Computed values

PET-OMat-S (machine-learned potential) predicts that ordered Cd0.25Hg0.75Te (Pm-3m, no. 221) (remark: doubtful: the cell and its end members may not have kept one structure) has an E_mix (ref. CdTe and HgTe, both Fm-3m) of -0.06 meV/atom.
HSE06+D3(BJ) predicts that a 2D form of ordered BiSbSe1.5S0.5Te (Pm, no. 6) (1L) (remark: doubtful) has an E_vac − E_VBM of 6.01 eV.
vdW-DF-C09 gives MgSn2Br6 (P-31m) an electron band mass of 0.33 mₑ.
LDA gives the Mg_{Na} defect (site 2 of 2) in AgNa3O2 (Ibam, no. 72) (1 in every 12 substituted) a computed maximum gap around the Fermi energy of 0.878 eV and a computed highest occupied to lowest unoccupied eigenvalue gap of 0.000 eV.